At the r2SCAN+U level, orthorhombic Ac1 Cr2 O8 Y1 (F222, orthorhombic) shows an electron density of states mass of 5.4 m_e, an effective density of conduction states at 300 K of 3.2e+20 per cm³, a distance to the next conduction band of its spin of 0.01 eV, a distance to the conduction bottom of the other spin of 0.75 eV, a hole mass of 7.1 m_e and a hole density of states mass of 11 m_e.